DFT results

Crystal & Space group & Case & Theory & Remark & Result \\
\hline
NaBaTa2O6 & P4/mmm & - & DFT-LDA & - & density of states within about 0.2 eV of the Fermi level 0.160 states/eV per atom \\
Ga4NAs3 & Pmm2 & on the lattice of Ga4NP3 & DFT-LDA & - & density of states within about 0.2 eV of the Fermi level 0.040 states/eV per atom \\
orthorhombic VFe2 & Immm, #71 & - & WC & doubtful & density of states within about 0.2 eV of the Fermi level 0.657 states/eV per atom; mean Fermi velocity 3.563 10⁵ m/s; spin polarisation near the Fermi level 7.63 %; largest spin moment on one atom 2.130 μB \\
trigonal CuAu2BiIn & P3m1, #156 & - & DFT (r2SCAN) & - & density of states within about 0.2 eV of the Fermi level 0.329 states/eV per atom; elastic constant C11 101.3 GPa; elastic constant C12 82.90 GPa; elastic constant C13 68.94 GPa; elastic constant C33 90.26 GPa; elastic constant C44 -3.25 GPa \\
tetragonal CaY2InN & P4/mmm, #123 & - & OFR2 & - & density of states within about 0.2 eV of the Fermi level 0.159 states/eV per atom \\
rhombohedral Sc2SiS & R-3m, #166 & - & r²SCAN+SOC & - & density of states within about 0.2 eV of the Fermi level 0.264 states/eV per atom; mean Fermi velocity 4.843 10⁵ m/s \\
NbTi3Ge2 & I4mm & - & DFT (r2SCAN) & - & density of states within about 0.2 eV of the Fermi level 0.737 states/eV per atom \\
Ir6SiGe & I-42m & +2.25% uniaxial strain along [001], other dimensions held & hybrid DFT (HSE06) & - & density of states within about 0.2 eV of the Fermi level 0.441 states/eV per atom; energy relative to the unstrained cell 11.80 meV/atom; uniaxial stress, positive in tension 11.76 GPa \\
rhombohedral In4Te3 (tetraindium tritelluride) & R-3m, #166 & in the Bi4Te3 lattice & DFT (r2SCAN) & - & density of states within about 0.2 eV of the Fermi level 0.392 states/eV per atom \\
hexagonal YNiP & P6_3/mmc, #194 & - & hybrid DFT (HSE06) & - & density of states within about 0.2 eV of the Fermi level 0.310 states/eV per atom \\
TaNb4 & R-3m & on the lattice of TaMo4 & DFT (PBEsol) & - & density of states within about 0.2 eV of the Fermi level 1.285 states/eV per atom \\
orthorhombic TaW2Mo & Immm, #71 & - & hybrid DFT (HSE06) & - & density of states within about 0.2 eV of the Fermi level 0.317 states/eV per atom; mean Fermi velocity 8.529 10⁵ m/s; shear modulus (Hill average) 130.2 GPa; Young's modulus (Hill average) 339.7 GPa; Poisson's ratio (Hill average) 0.305; longitudinal speed of sound in a polycrystal 5.289 km/s \\
hexagonal Sr2ZnAgP2 & P-6m2, #187 & - & SCAN & - & density of states within about 0.2 eV of the Fermi level 0.497 states/eV per atom \\
cubic HgYAuGa & F-43m, #216 & - & WC & - & density of states within about 0.2 eV of the Fermi level 0.392 states/eV per atom \\
cubic FeRuRhGe & F-43m, #216 & - & MS-PBEl & - & density of states within about 0.2 eV of the Fermi level 0.579 states/eV per atom; mean Fermi velocity 2.502 10⁵ m/s; spin polarisation near the Fermi level -62.13 %; largest spin moment on one atom 3.215 μB \\
tetragonal Sc2GeSi2 & P4/mbm, #127 & - & DFT (r2SCAN) & doubtful & density of states within about 0.2 eV of the Fermi level 0.392 states/eV per atom \\